DFT results

- 2H-WSe2 [P63/mmc], Cl on Se's site next to Ta on W's site, 2H polytype, at the measured lattice, charge 0, atom: Se with 2 W at 2.53 Å and 1 Ta at 2.56 Å, 2.6 Å from the defect: PBEsol ΔSCF on r2SCAN geometries (remark: such values missed their lab check, which had only other elements) core-level Se 3d binding-energy shift (relative to the perfect crystal) -0.21 eV